{"formula": "O vacancy near the interface of SiO2 on Si0.5Ge0.5(001) strained to Si", "case": "5.7 Å into the amorphous SiO2 from interface 1, total charge 0, reaction: Si-Si + H2 → Si-H + H-Si", "xc": "r²SCAN+rVV10 + transition-state theory with a kT/h prefactor", "remark": "one path at one site in one model; not checked against measurements", "log10 kr (s⁻¹, ZPE-corrected, T = 125 °C)": -28.3, "log10 kr (s⁻¹, ZPE-corrected, T = 400 °C)": -11.2}